Calculated properties

Compound, Symmetry, System, experiment, Functional, Result
CaPdTe, F-43m, -, -, r2SCAN0, calculated smallest direct gap 1.743 eV
In3AsS3, Cm, +1.5% uniaxial strain along [001], -, RS-DDH, calculated smallest direct gap 1.290 eV
Ca3Mg2Cu2As4, "P-3m1, no. 164", on the lattice of Sr3Mg2Cu2As4, -, r2SCAN+SOC, calculated smallest direct gap 0.551 eV
ordered Cd0.75Hg0.25Se0.5Te0.5, "P3m1, no. 156", -, -, hybrid DFT (HSE06), calculated smallest direct gap 0.654 eV; mh* (harmonic average over directions) 0.192 m0
B2AsSb, "R3m, no. 160", on the lattice of B2PSb, -, hybrid DFT (HSE06), calculated smallest direct gap 2.201 eV
SrGaAlSe4, "P4/nbm, no. 125", -, -, r2SCAN+D3(BJ), calculated smallest direct gap 2.620 eV
PbHg3ZnTe5, "R3m, no. 160", on the lattice of CdHg3ZnTe5, -, hybrid DFT (HSE06), calculated smallest direct gap 0.869 eV
ordered AlP0.5As0.5, "Pmc21, no. 26", "+1.5% uniaxial strain along [100], other dimensions held", -, DFT (r2SCAN), calculated smallest direct gap 2.022 eV
tetragonal PdO, "P42/mmc, no. 131", +3% uniaxial strain along [001], "unstrained PdO (P42/mmc): optical gap 0.6 eV (298 K, diffuse reflectance)", hybrid DFT (HSE06), calculated smallest direct gap 0.827 eV; elastic strain energy 8.832 meV/atom; uniaxial stress (tension positive) 7.553 GPa
NaSbSSe, "R3m, no. 160", -, -, hybrid DFT (HSE06), calculated smallest direct gap 1.621 eV
Na2AgAsS4, "I-4, no. 82", -, -, BEEF-vdW, calculated smallest direct gap 1.268 eV
ordered Mg0.125Hg0.25Zn0.625Te, "P3m1, no. 156", -, -, DFT (r2SCAN), calculated smallest direct gap 0.749 eV